With DFT-LDA, we obtain for Ni6InGaN in F-43m (remark: doubtful: it includes the strain energy of another functional's geometry) an energy of mixing from Ni6In2N and Ni6Ga2N in the Fm-3m structure of 14.72 meV/atom.